At the r2SCAN with spin-orbit coupling level, Cu₂CdSnSe₂S₂ (C2, No. 5) shows a r²SCAN spin-splitting energy ΔE at the VBM of 13 meV, a VBM k-linear spin-splitting strength (r2SCAN+SOC) of 0.42 eV Å, a Rashba contribution to the spin texture at the valence band edge (r2SCAN) of 38 %, a r2SCAN share of the spin texture along one axis near the VBM of 81 % and an overall proportion of VBM spin polarization along one axis from r2SCAN of 81 %.